Crystal	Space group	Functional	Remark	Highest phonon wavenumber at q = 0 (without LO–TO splitting) [cm⁻¹]
cubic titanium cobalt boride Ti3Co20B6	Fm-3m	DFT-r2SCAN	without LO-TO splitting	582
Mg6VO8	Fm-3m	r2SCAN+U	without LO-TO splitting	659
rhombohedral barium nickel ruthenium oxide Ba2NiRuO6	R-3m	r2SCAN+U	without LO-TO splitting	691
olivine-type LiNiAsO4	-	r2SCAN+U	without LO-TO splitting	885